Simulation summary

Crystal	Symmetry	Case	Method	Remark	Result
Al3AsSb2	P3m1	-	DFT (PBEsol)	-	transverse speed of sound in a polycrystal 2.768 km/s; elastic Debye temperature 305.3 K
Ca7Be	P-6m2	-	PET-OMAD-S (machine-learned potential)	-	volume 35.3 Å³/atom
Mn2FeNi	Pmm2	at 4 GPa	MEAM (force field)	without LO-TO splitting	top optical phonon 264 cm-1
MgGa2SeS2Te	P1	-	DFT (r2SCAN)	-	mean electron mass 0.25 m_e
Hf4CN2	I-4m2	-	hybrid DFT (HSE06)	-	computed band gap 0.00 eV
Zr2TiN3	Immm	-	hybrid DFT (HSE06)	-	computed band gap 0.00 eV
K2ThSnS4	P2/m	on the lattice of Tl2ThSnS4	DFT (PBEsol)	-	lowest optical phonon at the zone centre (negative if imaginary) 54.86 cm⁻¹; mean electronic relative permittivity 6.103; long-wavelength refractive index (mean over directions) 2.470
TiRh2Ga	I4/mmm	-	DFT (PBEsol)	-	volume 13.8 Å³/atom
Y2In2SeS5	P1	-	SevenNet-0 (machine-learned potential)	-	volume 25.0 Å³/atom
L10 PtPd	P4/mmm	-	hybrid DFT (HSE06)	-	volume 14.9 Å³/atom
PbN3Cl	P2_1/m	+2.4% uniaxial strain along [001]	SG4	-	computed band gap 2.87 eV
GaAl3P2As2	Amm2	at 6 GPa	DFT (r2SCAN)	without LO-TO splitting	top optical phonon 462 cm-1